Calculated properties

crystal, system, method, remark, ¹⁷O quadrupole coupling constant (C_Q) [MHz], EFG tensor asymmetry
amorphous InGaZnO4, "O atom (bonded to 1 In, 1 Ga and 1 Zn; to 2 In, 1 Ga and 1 Zn without the defect; 3.82 Å from the defect) at an O vacancy holding two H (charge 0; as two H on metals; the missing O was bonded to 1 In, 1 Ga and 1 Zn; nearest metals Ga at 1.8 Å, Zn at 2.2 Å, In at 2.3 Å, Zn at 2.8 Å and Ga at 3.6 Å)", r2SCAN meta-GGA, such values missed their lab check; a learned potential made the glass; includes a lasting rearrangement of the glass, -2.50, 0.28